Calculated properties

corundum (alumina), barium incorporated on the aluminum sublattice (Ba_Al) by DD-RSH-CAM -> nearest-neighbor Ba-O distance (charge state +3) 2.17 Å, off-center displacement of Ba (charge state +3) 0.69 Å, nearest-neighbor Ba-O distance (charge state +2) 2.23 Å, off-center displacement of Ba (charge state +2) 0.54 Å, nearest-neighbor Ba-O distance (charge state +1) 2.21 Å, off-center displacement of Ba (charge state +1) 0.58 Å
wurtzite zinc oxide in P6_3mc, #186, barium incorporated on the zinc sublattice (Ba_Zn) by DD-RSH-CAM (remark: this charge state isn't settled) -> nearest-neighbor Ba-O distance (charge state +2) 2.37 Å, off-center displacement of Ba (charge state +2) 0.82 Å, nearest-neighbor Ba-O distance (charge state 0) 2.37 Å, off-center displacement of Ba (charge state 0) 0.12 Å
ZnInGaO4 in R3m, Ba on Zn's site by r2SCAN -> nearest-neighbor Ba-O distance (charge state +1) 2.30 Å, off-center displacement of Ba (charge state +1) 0.38 Å, nearest-neighbor Ba-O distance (charge state 0) 2.34 Å, off-center displacement of Ba (charge state 0) 0.39 Å
bixbyite indium oxide, barium incorporated on the indium sublattice (Ba_In), lattice site of multiplicity 8 and Wyckoff letter a, bonded to 6 O, bond lengths averaging 2.18 Å by r2SCAN -> nearest-neighbor Ba-O distance (charge state 0) 2.50 Å, off-center displacement of Ba (charge state 0) 0.42 Å, nearest-neighbor Ba-O distance (charge state -1) 2.51 Å, off-center displacement of Ba (charge state -1) 0.51 Å
m-hafnium oxide, barium incorporated on the hafnium sublattice (Ba_Hf) by DD-RSH-CAM -> nearest-neighbor Ba-O distance (charge state +4) 2.37 Å, off-center displacement of Ba (charge state +4) 0.62 Å, nearest-neighbor Ba-O distance (charge state +3) 2.41 Å, off-center displacement of Ba (charge state +3) 0.43 Å, nearest-neighbor Ba-O distance (charge state +1) 2.35 Å, off-center displacement of Ba (charge state +1) 0.53 Å